Within DFT-r2SCAN, beta-lithium orthotantalate is found to have a lattice thermal conductivity along the a axis at 300 K from the Boltzmann transport equation with r2SCAN of 2.85 W/mK, a lattice contribution to the thermal conductivity along b at 300 K (Boltzmann transport, r2SCAN meta-GGA) of 2.85 W/mK, a c-axis κ_lat at 300 K from first-principles Boltzmann transport (r²SCAN) of 3.04 W/mK, a phonon mean free path at which the normalized cumulative κL reaches 0.5 (BTE with r2SCAN, T = 300 K) of 27.2 nm, an isotopically pure average lattice thermal conductivity at 300 K (r2SCAN, BTE) of 2.92 W/mK and a relative weight of four-phonon processes in the scattering of heat-conducting phonons at 300 K (r2SCAN Boltzmann transport) of 8.2 %.